Calculated properties

HSE06+SOC predicts that the interface of Zn₀.₆₂₅Cd₀.₃₇₅Se₀.₃₁₂₅Te₀.₆₈₇₅ with InPSb (Sb fraction 0.3125), pseudomorphic on GaSb(110) has a hole barrier from the first layer into the second of -0.369 eV and a computed first layer's gap of 1.459 eV.
r²SCAN with hybrid band edges gives the a-SnO₂/GaN interface (remark: a learned potential made the glass; this method failed a lab check: barrier for electrons) an electron barrier of -1.19 eV.
r²SCAN with HSE06 band edges gives the a-SiO₂/FeNi interface (remark: a learned potential made the glass; doubtful) a hole barrier of 4.875 eV.
r²SCAN+rVV10 predicts that orthorhombic YGe₃(001) with a cubic LaB₆(111) overlayer has a work of separation of 1.39 J/m², a shortest distance across of 2.11 Å and a contact potential of -0.37 eV.
r²SCAN+rVV10 gives a W(110)/TiAl-terminated Ti₃AlC(001) stack a work of separation of 4.06 J/m², a work of adhesion (at most twice the metal's surface energy) of 4.06 J/m², a contact angle of 88 degrees and a spacing of 2.18 Å.
r²SCAN+rVV10 with HSE06 band edges gives the InSe/Bi₂Te₂S vdW heterojunction (remark: this method failed a lab check: barrier for holes) a hole barrier from the lower sheet into the upper of 0.776 eV.
r²SCAN with HSE06 band edges predicts that ScNiGa₂/SiGe(110) (remark: this method failed its lab check) has an electron barrier of 0.33 eV and a hole barrier of 0.70 eV.
DFT (r2SCAN) predicts that the a-La₀.₈Ga₀.₂O₁.₅/4H-SiC interface (remark: a learned potential made the glass) has an insulator density of 5.896 g/cm³ and an insulator's optical permittivity of 4.000.
r²SCAN+rVV10 predicts that P-6m2 WC(10-11) on Pbca ZnAs(010) has a shortest distance across of 2.35 Å and an interface dipole of -0.43 eV.
hybrid DFT (HSE06) gives B in place of Al, Ga or In at the interface of In0.5Al0.5As on In0.5Ga0.5As(001) (1.44×10¹⁴ per cm²) a segregation energy (from the interior of In0.5Ga0.5As) of 0.00 eV, a segregation energy (from the interior of In0.5Al0.5As) of -0.07 eV, a partition energy (inside In0.5Al0.5As less inside In0.5Ga0.5As) of 0.07 eV and a shift of the band offsets (In0.5Al0.5As less In0.5Ga0.5As) of 0.00 eV.
r²SCAN with HSE06 band edges gives V₃Pt/AlN(101̄0) (remark: this method failed its lab check) an electron barrier of 2.46 eV and a hole barrier of 3.15 eV.
r²SCAN+rVV10 with HSE06 band edges predicts that a fcc Pt(111) contact on cubic MnS(100) (remark: this method failed a lab check: a barrier's change between two metals on one substrate) has an electron barrier of 1.66 eV and a hole barrier of 1.16 eV.